1. Zn$_7$SSe$_6$ (#44): Stillinger-Weber (force field) volume 22.4 Å³ per atom
2. YPb$_2$ intermetallic (#64): PBEsol formation energy -0.35 eV per atom; vs observed: YPb2 (phase not stated): formation enthalpy = -111.7 kJ/mol (direct isoperibol calorimetry)
3. PbCdSeTe (R3m), at 4.5 GPa: HSE06 calculated smallest direct gap 1.320 eV
4. V2O5 (P-1): PBE+D3(BJ) formation energy -2.22 eV per atom; vs observed: V2O5 (Pmmn): formation enthalpy = -370.6 kcal/mol (298.15 K)